monoclinic CsC4O2N2H3S (#12) by r2SCAN meta-GGA -> Raman shift of the strongest line 92 1/cm, % of total integrated Raman intensity in the dominant peak 15, Raman efficiency (strongest line) 150 ×10⁻⁹ per cm per sr, Raman efficiency summed over all modes 1000 ×10⁻⁹ per cm per sr, mean optical dielectric constant 2.95